First-principles data

At the r2SCAN level, La on Al's site next to interstitial O in α-Al2O3 (R-3c) (charge -2) (remark: such values missed their lab check, which had only other elements) shows an initial-state Al 2p binding-energy shift from the perfect crystal (one atom 1.6 Å from the defect's centre, the lower in value of 2 sorts there) of -0.86 eV, an initial-state Al 2p binding-energy shift from the perfect crystal (one atom 1.6 Å from the defect's centre, the higher in value of 2 sorts there) of -0.63 eV, an initial-state Al 2p binding-energy shift from the perfect crystal (one atom 1.9 Å from the defect's centre) of -0.48 eV, an initial-state Al 2p binding-energy shift from the perfect crystal (one atom 2.4 Å from the defect's centre) of -0.59 eV, an initial-state Al 2p binding-energy shift from the perfect crystal (one atom 3.4 Å from the defect's centre) of -0.59 eV and an initial-state Al 2p binding-energy shift from the perfect crystal (one atom 3.5 Å from the defect's centre) of -0.42 eV.
At the r2SCAN level, the O_N–Hf_Al pair in wurtzite aluminum nitride (q = -2) (remark: such values missed their lab check, which had only other elements) shows an initial-state Al 2p binding-energy shift from the perfect crystal (one atom 4.7 Å from the defect's centre) of -1.20 eV.